GGA-PBEsol run on otherwise uncovered (001) face of silicon in its 2×1 reconstruction, band of the Ge-Cl stretch of Cl bonded to Ge (one mode per cell) at the reacting site before the step H* + Cl* → HCl(g) (at the two atoms of one dimer (Si-H and Ge-Cl)), 2.4 nm² cell finished: harmonic frequency = 373 cm-1
HSE06-D3(BJ) run on bare β-Si3N4(0001), band of the symmetric Si-N stretch of N bonded to Hf and two Si (mixed with the skeletal bend at Si bonded to Cl, Hf and three N; one mode per cell) at the reacting site after the step HfCl4 → HfCl3* + Cl*, 1.5 nm² cell (remark: such values missed their lab check in r2SCAN+rVV10; the product may have lower forms; less sure, as it couples to atoms that were held) finished: harmonic frequency = 828 cm-1
rev-vdW-DF2 run on α-cristobalite SiO2(101) surface with 4.9 single silanol groups per nm², band of the Si-O stretch of OH bonded to Si (mixed with the motion of the slab's own bonds; the lower in wavenumber of 2 such; one mode per cell) at the reacting site after the step O-H* + SiMe2(NMe2)2 → O-SiMe(NMe2)2* + CH4, 1.6 nm² cell (remark: such values missed their lab check in r2SCAN+rVV10; the product may have lower forms) finished: harmonic frequency = 876 cm-1
HSE06 at r2SCAN's lattice run on α-aluminum(III) oxide [R-3c, rhombohedral], pair made of Al-site C and the O self-interstitial, charge +1, C1 symmetry, local vibrational mode: the 3rd highest of 4 (remark: its lab check passed, but had no case like this) finished: harmonic vibrational frequency = 1121 cm-1
HSE06 at r2SCAN's lattice run on HfO2 [Pca21], Al on Hf's site next to interstitial H, charge -2, C1 symmetry, local vibrational mode: the 2nd highest of 3 finished: harmonic vibrational frequency (96-site supercell, single k-point) = 1221 cm-1
rev-vdW-DF2 run on NH2/H-terminated AlN(10-10) (one NH2 on each surface Al, one H on each surface N), band of the wag of NH2 bonded to Al and Hf (mixed with the twist of NH2 bonded to Al and Hf; one mode per cell) at the reacting site after the step N-H* + HfCl4 → N-HfCl3* + HCl, 0.9 nm² cell (remark: the product may have lower forms) finished: harmonic frequency = 865 cm-1